PBEsol gives ordered AlAs₀.₂Sb₀.₈ (R3m, No. 160) a K_0 of 56 GPa.
PET-OMat-S+D3(BJ) (machine-learned potential) predicts that Na₃Ag₃Sb₂ (R3̄m, No. 166) has a K_0 of 32 GPa.
PET-OMat-S (machine-learned potential) gives Ga₃AlAsBi₃ (Pmm2, No. 25) a K_0 of 40 GPa.
MACE-MPA-0 (machine-learned potential) predicts that WMo2Cr (F-43m) has a K_0 of 327 GPa.
PBEsol predicts that TiPtRhZn (I4̄m2, No. 119) has a K_0 of 217 GPa.
r²SCAN predicts that ScLa2Ga3 (P4/mmm) has a K_0 of 63 GPa.
PBEsol predicts that ordered PbSe₀.₈Te₀.₂ (C2/m, No. 12) has a K_0 of 51 GPa.
MACE-MPA-0 (machine-learned potential) gives LiLa₂CuO₂Se₂ (P4̄m2, No. 115) a K_0 of 69 GPa.